Simulation summary

Crystal & Space group & Functional & Im ε_inter at ħω = 0.5 eV & Im ε_inter at ħω = 0.75 eV & Im ε_inter at ħω = 1 eV & Im ε_inter at ħω = 1.25 eV & Im ε_inter at ħω = 1.5 eV & Im ε_inter at ħω = 2 eV \\
\hline
cubic BiIrMg & #216 & r²SCAN & 16 & 16 & 28 & 24 & 15 & 15 \\